DFT results

Crystal  System  Theory  Remark  Result
Y in place of Hf paired with a vacancy of O at the 180° domain wall on (010) in polar orthorhombic (Pca21) HfO2  with the tetragonal pattern kept and the polar layers in register, charge +1, defect at (0, 0, 0) and (-0.25, -0.25, 0.25) of the non-polar parent's cell, 3-fold O site, one defect per 53 Å² of wall, wall moving with oxygen staying in its cation tetrahedron  PBEsol on r2SCAN+rVV10 geometries  not checked against measurements; the wall slides freely from some places; only estimated from the clean wall's barrier; uncorrected for its images' field, which can attract the wall  overall activation energy for the domain wall to cross the defect, easier direction 1.389 eV; ΔE_barrier for the DW to pass the defect, overall, harder direction 1.486 eV
gaseous Ru(C2Me2)(CO)4  name: (2-butyne)tetracarbonylruthenium  ωB97M-V//ωB97X-D3(BJ)  -  C 2p contribution to the orbital from which the electron is removed in vertical ionisation 38 %; Ru 4d contribution to the orbital from which the electron is removed in vertical ionisation 38 %; C 2s contribution to the orbital from which the electron is removed in vertical ionisation 11 %; O 2p contribution to the orbital from which the electron is removed in vertical ionisation 7 %; RMS radius of the vertically ionized orbital 1.9 angstrom